DFT results

With DFT-r2SCAN, we obtain for Al₂GeS [I4̄2d] (pressure: 4 GPa) an onset energy of strong light absorption (abs. coeff. 10/μm) of 2.539 eV, a 589 nm reflectivity of 32.12 %, a RI at 589 nm of 3.612, an imaginary refractive index (589 nm) of 0.108, a RI at 193 nm of 1.515 and an imaginary refractive index (193 nm) of 2.206.
Calculations on HfGeO4 [I41/a] (+2.4% biaxial strain in the (110) plane) with DFT-PBEsol yield an onset energy of strong light absorption (abs. coeff. 10/μm) of 4.472 eV, a 589 nm reflectivity of 14.83 %, a RI at 589 nm of 2.252, an imaginary refractive index (589 nm) of 0.000, a RI at 193 nm of 2.868 and an imaginary refractive index (193 nm) of 0.928.
Calculations on Ba₂Sc₂O₅ [Pbam] (pressure: 2 GPa) with DFT-PBEsol yield an onset energy of strong light absorption (abs. coeff. 10/μm) of 4.409 eV, a 589 nm reflectivity of 15.02 %, a RI at 589 nm of 2.265, an imaginary refractive index (589 nm) of 0.000, a RI at 193 nm of 2.301 and an imaginary refractive index (193 nm) of 1.221.
Calculations on Ag6Si2O7 [P2/c] with mTASK (remark: doubtful: the cell may not be fully relaxed) yield an onset energy of strong light absorption (abs. coeff. 10/μm) of 2.621 eV, a 589 nm reflectivity of 15.53 % and an imaginary refractive index (589 nm) of 0.176.
Calculations on Sc₂VAsO₈ [Amm2] ((001) plane strained biaxially by +2.25%) with rMS-RPBEl yield an onset energy of strong light absorption (abs. coeff. 10/μm) of 4.121 eV, a 589 nm reflectivity of 12.62 %, a RI at 589 nm of 2.102, an imaginary refractive index (589 nm) of 0.000, a RI at 193 nm of 2.099 and an imaginary refractive index (193 nm) of 1.046.
With DFT-HSE06, we obtain for InAl₄As₄Sb [I4̄m2] (pressure: 4 GPa) an onset energy of strong light absorption (abs. coeff. 10/μm) of 3.070 eV, a 589 nm reflectivity of 28.38 %, a RI at 589 nm of 3.280, an imaginary refractive index (589 nm) of 0.044, a RI at 193 nm of 1.684 and an imaginary refractive index (193 nm) of 2.807.
With DFT-PBEsol, we obtain for orthorhombic perovskite yttrium scandate ([100] axis strained by +1.5%, remaining dimensions unchanged) an onset energy of strong light absorption (abs. coeff. 10/μm) of 4.788 eV, a 589 nm reflectivity of 15.20 %, a RI at 589 nm of 2.278, an imaginary refractive index (589 nm) of 0.000, a RI at 193 nm of 2.558 and an imaginary refractive index (193 nm) of 1.194.
Calculations on germanium-III (under biaxial strain of +3% in the (100) plane, other dimensions fixed) with DFT-r2SCAN yield an onset energy of strong light absorption (abs. coeff. 10/μm) of 1.249 eV, a 589 nm reflectivity of 58.92 %, a RI at 589 nm of 5.698, an imaginary refractive index (589 nm) of 3.259, a RI at 193 nm of 0.887 and an imaginary refractive index (193 nm) of 2.422. Measurements on unstrained Ge (diamond, Fd-3m) find a refractive index of 4 (298 K).
Calculations on Ag₂Bi₂ZrO₄Se₂ [I4/mmm] with DFT-r2SCAN yield an onset energy of strong light absorption (abs. coeff. 10/μm) of 1.818 eV, a 589 nm reflectivity of 33.38 %, a RI at 589 nm of 3.479, a RI at 193 nm of 1.893 and an imaginary refractive index (193 nm) of 1.888.
With GW (G0W0@PBEsol), we obtain for AuSbS2 [Pnma] (at 3 GPa) an onset energy of strong light absorption (abs. coeff. 10/μm) of 1.851 eV, a 589 nm reflectivity of 45.90 %, a RI at 589 nm of 4.894, an imaginary refractive index (589 nm) of 1.203, a RI at 193 nm of 1.831 and an imaginary refractive index (193 nm) of 1.993.
With DFT-PBEsol, we obtain for InAl5P2As4 [P3m1] an onset energy of strong light absorption (abs. coeff. 10/μm) of 2.470 eV, a 589 nm reflectivity of 34.20 %, a RI at 589 nm of 3.812, an imaginary refractive index (589 nm) of 0.135, a RI at 193 nm of 1.166 and an imaginary refractive index (193 nm) of 2.629.
Calculations on Mg₂HgZnS₄ [Cm] ((010) plane strained biaxially by -3%) with DFT-HSE06 yield an onset energy of strong light absorption (abs. coeff. 10/μm) of 3.529 eV, a 589 nm reflectivity of 15.72 %, a RI at 589 nm of 2.314, an imaginary refractive index (589 nm) of 0.000, a RI at 193 nm of 2.788 and an imaginary refractive index (193 nm) of 0.838.
Calculations on Al2SeSCl2 [Pm] (+2.4% uniaxial strain along [010]) with PBEsol+D3(BJ) yield an onset energy of strong light absorption (abs. coeff. 10/μm) of 4.185 eV, a 589 nm reflectivity of 15.31 %, a RI at 589 nm of 2.286, an imaginary refractive index (589 nm) of 0.000, a RI at 193 nm of 1.984 and an imaginary refractive index (193 nm) of 1.574.
With AM05, we obtain for Hf₂ZrPbO₈ [P4̄2m] an onset energy of strong light absorption (abs. coeff. 10/μm) of 2.788 eV, a 589 nm reflectivity of 20.73 %, a RI at 589 nm of 2.672, an imaginary refractive index (589 nm) of 0.000, a RI at 193 nm of 2.408 and an imaginary refractive index (193 nm) of 0.987.
Calculations on Sr₄O₂TeSe [Amm2] with r2SCAN+rVV10 yield an onset energy of strong light absorption (abs. coeff. 10/μm) of 3.703 eV, a 589 nm reflectivity of 15.62 %, a RI at 589 nm of 2.307, an imaginary refractive index (589 nm) of 0.003, a RI at 193 nm of 1.756 and an imaginary refractive index (193 nm) of 1.616.
With DFT-r2SCAN, we obtain for silica [P6₃22] ([112̄0] axis strained by -2.4%, remaining dimensions unchanged) an onset energy of strong light absorption (abs. coeff. 10/μm) of 8.484 eV, a 589 nm reflectivity of 3.467 %, a RI at 589 nm of 1.458, an imaginary refractive index (589 nm) of 0.000, a RI at 193 nm of 1.570 and an imaginary refractive index (193 nm) of 0.000. In experiments on unstrained SiO2 (quartz), the refractive index is 1.544 (white light).
Calculations on MgLa₂ZrO₆ [R3̄] ((0001) plane strained biaxially by +1.5%) with DFT-HSE06 yield an onset energy of strong light absorption (abs. coeff. 10/μm) of 6.517 eV, a 589 nm reflectivity of 11.42 %, a RI at 589 nm of 2.021, an imaginary refractive index (589 nm) of 0.000, a RI at 193 nm of 2.795 and an imaginary refractive index (193 nm) of 0.088.
With vdW-DF2, we obtain for Cs₂MoF₆ [P3̄m1] an onset energy of strong light absorption (abs. coeff. 10/μm) of 4.841 eV, a 589 nm reflectivity of 6.497 %, a RI at 589 nm of 1.684, an imaginary refractive index (589 nm) of 0.000, a RI at 193 nm of 1.682 and an imaginary refractive index (193 nm) of 0.683.
With DFT-PBEsol, we obtain for ZnGa2S2TeSe [P1] (+1.6% uniaxial strain along [001]) an onset energy of strong light absorption (abs. coeff. 10/μm) of 2.293 eV, a 589 nm reflectivity of 31.00 %, a RI at 589 nm of 3.495, an imaginary refractive index (589 nm) of 0.237, a RI at 193 nm of 1.816 and an imaginary refractive index (193 nm) of 2.251.
Calculations on Lu2ScAuO6 [P-1] with DFT-HSE06 yield an onset energy of strong light absorption (abs. coeff. 10/μm) of 4.090 eV, a 589 nm reflectivity of 14.07 %, a RI at 589 nm of 2.200, an imaginary refractive index (589 nm) of 0.000, a RI at 193 nm of 2.493 and an imaginary refractive index (193 nm) of 0.356.
Calculations on Rb3CoH6 [Fm-3m] (-1.2% biaxial strain in the (111) plane) with DFT-r2SCAN yield an onset energy of strong light absorption (abs. coeff. 10/μm) of 4.421 eV, a 589 nm reflectivity of 10.22 %, a RI at 589 nm of 1.940, an imaginary refractive index (589 nm) of 0.000, a RI at 193 nm of 1.371 and an imaginary refractive index (193 nm) of 0.789.
With rev-vdW-DF2, we obtain for SiCl₃ [R3̄] (pressure: 1 GPa) an onset energy of strong light absorption (abs. coeff. 10/μm) of 5.096 eV, a 589 nm reflectivity of 9.843 %, a RI at 589 nm of 1.914, an imaginary refractive index (589 nm) of 0.000, a RI at 193 nm of 2.262 and an imaginary refractive index (193 nm) of 0.469.
Calculations on cadmium titanate [Pnma] ([001] axis strained by +1.6%, remaining dimensions unchanged) with GW (G0W0@PBE) yield an onset energy of strong light absorption (abs. coeff. 10/μm) of 3.859 eV, a 589 nm reflectivity of 18.09 %, a RI at 589 nm of 2.480, an imaginary refractive index (589 nm) of 0.000, a RI at 193 nm of 1.970 and an imaginary refractive index (193 nm) of 1.181.
Calculations on MgZn₅S₆ [C222] ([001] axis strained by -3%, remaining dimensions unchanged) with M05 yield an onset energy of strong light absorption (abs. coeff. 10/μm) of 5.736 eV, a 589 nm reflectivity of 13.76 %, a RI at 589 nm of 2.180, an imaginary refractive index (589 nm) of 0.000, a RI at 193 nm of 3.095 and an imaginary refractive index (193 nm) of 0.595.